First-principles data

[optB88-vdW//rev-vdW-DF2] reaction Zr(MeCp)2(CH3)* → Zr(MeCp)(CH3)* + (MeCp)* on Si-terminated ZrSi2(021) (axes c < a < b) (remark: the same calculation in rev-vdW-DF2 missed its lab check; DFT didn't follow the whole path; further bonds break past the saddle): barrier height from the adsorbed reactant to the transition state = 0.93 eV
[HSE06 on r²SCAN geometries (VASP)] gallium phosphide (GaP) [F-43m, cubic], Mn replacing Ga at the coherent twin interface with (111) twin plane, rotational twin, charge state -1 (remark: not checked against measurements; uncertain by about 0.005 eV from the potential step across the fault): dopant segregation energy at the site closest to the fault plane, taken from the side of the polar fault with the lower dopant energy, negative values meaning segregation is favored = -0.022 eV
[harmonic transition-state theory on RPBE//rev-vdW-DF2] reaction Ru(EtCp)2* → Ru(EtCp)* + (EtCp)* on Ru(0001) precovered with 3.8 CO per nm², slab area 1.59 × 10⁻¹⁴ cm² per cell (remark: the saddle is mainly another motion than the bond's breaking; may be too fast, as any rise to the separated fragments isn't counted; the reactant is unbound in this method, so this means little): base-10 logarithm of the forward reaction rate constant in s⁻¹ at 200 °C = -3.8, base-10 logarithm of the forward reaction rate constant in s⁻¹ at 300 °C = -1.0, base-10 logarithm of the forward reaction rate constant in s⁻¹ at 400 °C = 1.0
[LAK with a full core hole on r²SCAN geometries] amorphous mixed oxide of indium, gallium and zinc in the atomic proportions 1:1:2, O atom (neighbours Zn at 1.87 Å (which has 4 O), Zn at 1.90 Å (4 O), In at 2.09 Å (5 O)), pristine structure from quench run 8, 1 eV line broadening, absolute energy scale set by the measured peak of ZnO (remark: such values missed their lab check; a learned potential made the glass): E_onset (O K-edge, σ = 0.25 Mb) = 531.67 eV, O K-edge XAS centroid (528–548 eV) = 538.27 eV, oxygen K-edge absorption peak energy (1st of 5 peaks) = 533.1 eV, O K-edge NEXAFS peak energy (2nd peak out of 5) = 536.7 eV, E_peak (O K-edge absorption, peak 3 of 5) = 538.5 eV, location of the 4th of 5 maxima in the O K-edge absorption cross-section = 541.7 eV
[r2SCAN] Al [Fm-3m, cubic], vacancy-assisted Cu migration, on the Al sublattice, in a pair with one Al vacancy (remark: this method missed its lab check on differences between solutes): Q with thermal equilibrium vacancies = 1.38 eV, activation energy of diffusion at a fixed vacancy concentration = 0.65 eV
[harmonic transition-state theory on RPBE//rev-vdW-DF2] dissociation of Al(CH3)3* into Al(CH3)2* and CH3* on the Al/Ir-terminated IrAl(110) surface precovered with 15.6 Ir atoms per nm², slab area 1.02 × 10⁻¹⁴ cm² per cell (remark: an adsorbed state may be short-lived; no saddle, as the path falls straight to the products; may be too fast, as any rise to the separated fragments isn't counted; a reactant or product has no intact minimum): lg(k_rev/s⁻¹) at 300 °C, site-normalised, unit coverages = 8.0
[harmonic transition-state theory on RPBE//rev-vdW-DF2] bond-breaking step NH3* → NH2* + H* on fluorine-precovered molybdenum (321), 10.8 F nm⁻², slab area 1.11 × 10⁻¹⁴ cm² per cell (remark: any barrier to entering the layer is left out): log10(s_r) at 300 °C, with s_r the reactive sticking coefficient without blocking by the layer = -11.8
[PBEsol ΔSCF on r²SCAN+rVV10 geometries] clean TiN(100), surface Ti atom (bonded to H and 5 N; 0.1 Å below the adsorbate-free surface's top heavy atom) beside intact adsorbed AlHMe2, 0.86 nm⁻² coverage (remark: its lab check passed, but had no case like this): Ti 2p3/2 relative binding energy (substrate line set to zero) = -0.03 eV
[PBEsol] nickel silicide (NiSi) [Pnma, orthorhombic], carbon atoms inserted at random interstitial positions, c = 3.1/100 per lattice site, initialized at the position found in a DFT site search (remark: the interstitials may not be on their most stable site): energy shift per interstitial if initialised instead on the learned-potential site = 0.13 eV
[r²SCAN+rVV10] silylated SiO2 (α-cristobalite, (101) face) with 2.4 –OSi(CH₃)₃ and 2.4 residual OH per nm², Cl atom (bonded to Al; one of 2 alike) of intact adsorbed AlMeCl2, 0.61 nm⁻² coverage (remark: one of several forms of this termination): bonded Cl–Al distance = 2.13 angstrom, vertical position with respect to the top non-H surface atom prior to adsorption = -2.3 angstrom
[ωB97M-V/SMD//B3LYP-D4] first activated complex formed as HF splits the silicon–oxygen bond of Si(OH)F2-OSiH3 (a cluster mimicking SiO2) in aqueous solution, no further explicit waters, etchant at 1 mol/L, associative path; at this point: Si-F forms and H transfer: Wiberg bond order (WBO) of the silicon–oxygen bond to the leaving group = 0.79, IAO net charge q(Si) of the central atom = 2.07 e, IAO partial charge of the leaving oxygen atom = -1.01 e, Si-F Wiberg bond order (forming bond) = 0.22
[CCSD(T)//ωB97X-D3(BJ)] gas-phase dissociation SiCl4(NHMe2) → SiCl4 + HNMe2 (remark: not checked against measurements): bond dissociation energy at 0 K = 0.20 eV
[HSE06] Ga3AlP4 [P-43m], Ir on Al's site, an ordered alloy: Ir–P nearest-neighbour bond length for charge -2 = 2.28 angstrom, Ir off-site displacement, q = -2 = 0.18 angstrom
[r2SCAN] non-crystalline In-Ga oxide of metal composition In:Ga = 1:5, O atom (bonded to 3 Ga; 3.04 Å from the defect) at an O vacancy (charge +2; the missing O was bonded to 4 Ga; nearest metals Ga at 2.1 Å, Ga at 2.3 Å, Ga at 2.4 Å, Ga at 2.7 Å and Ga at 3.1 Å) (remark: such values missed their lab check; a learned potential made the glass; includes a lasting rearrangement of the glass): electric quadrupole coupling constant C_Q of the O-17 nucleus = 5.43 MHz, asymmetry parameter of the nuclear quadrupole interaction = 0.54
[r²SCAN+rVV10] organosilicate glass (SiCOH) with CH3/Si = 1/3 (Si30C10O55H30 model), reaction Si-O + HBr → Si-Br + H-O of one molecule with one Si-O bond, attack at the Si of one SiO4 unit, 1.61 Å bond taken as typical, leaving O shared by 2 Si with a bridging angle of 138° (remark: the glass is a bond-switching model; rough, as the saddle's unstable mode wasn't resolved): ZPE correction to the barrier measured from the separated reactants (free gas and empty glass) = 0.13 eV
[HSE06] 2H-AlN, O(N)-Zr(Al), charge 0, spin 1, about Cs symmetry, nucleus: N with 4 Al at 1.91 to 1.93 Å and 1 Zr at 2.69 Å, 2.69 Å from the atom with the most spin (remark: the ground state is unsure): smallest-magnitude principal value of the ¹⁴N hyperfine tensor = 6.00 MHz, nitrogen-14 hyperfine interaction tensor eigenvalue with the middle absolute value = 8.04 MHz, ¹⁴N HFC tensor principal value of greatest magnitude = 9.19 MHz, core-polarization correction to the ¹⁴N Fermi-contact hyperfine coupling = -0.91 MHz